Simulation summary

Mo3WTe8 (Pm) was studied in HSE06+D3(BJ), where its density of states within about 0.4 eV of the Fermi level equals 0.220 states/eV per atom.
Within PBEsol, substitutional hafnium on the niobium site in NbMo (Pm-3m) (12.5% Hf doping) is found to have a density of states within about 0.4 eV of the Fermi level of 0.789 states/eV per atom.
Neutral indium on the platinum site in PtPd2In (P4/mmm) (32 atoms/cell) was studied in r2SCAN, where its density of states within about 0.4 eV of the Fermi level equals 0.590 states/eV per atom.
Within BLYP, neutral platinum on the iron site (site 2 of 3) in Fe3PtAl4 (P4/mmm) (32 atoms/cell) is found to have a density of states within about 0.4 eV of the Fermi level of 0.743 states/eV per atom, a spin polarisation near the Fermi level of -21.44 % and a largest spin moment on one atom of 0.791 μB.
Within r2SCAN+D4, a neutral Si interstitial in Ca2Al3Si4 (P21) (36-atom cell) is found to have a density of states within about 0.4 eV of the Fermi level of 0.356 states/eV per atom.
Within AM05, CrB-type MnB is found to have a density of states within about 0.4 eV of the Fermi level of 0.684 states/eV per atom, a spin polarisation near the Fermi level of 27.70 % and a largest spin moment on one atom of 1.670 μB.
A neutral missing barium atom in Ba2IrAgN (P4/mmm) (30 atoms/cell) was studied in HSE03, where its density of states within about 0.4 eV of the Fermi level equals 0.353 states/eV per atom.
Hf substituting for Ta in TiTa2W3 (P4/mmm) (1 in 8) was studied in PBEsol, where its density of states within about 0.4 eV of the Fermi level equals 1.086 states/eV per atom.
A neutral oxygen interstitial in VMo5Ge2 (P-4m2) (32 atoms/cell) was studied in BEEF-vdW, where its density of states within about 0.4 eV of the Fermi level equals 0.533 states/eV per atom.
Substitutional yttrium on the titanium site in Cu3Au-type TiPt3 (on 1 of 8 sublattice sites) was studied in LDA, where its density of states within about 0.4 eV of the Fermi level equals 0.582 states/eV per atom.
Within r2SCAN, Hf2Pd3In (P-3m1) is found to have a density of states within about 0.4 eV of the Fermi level of 0.572 states/eV per atom.
A neutral missing calcium atom in CaMgSc2Zn4 (R-3m) (32 atoms/cell) was studied in HSE06, where its density of states within about 0.4 eV of the Fermi level equals 0.454 states/eV per atom.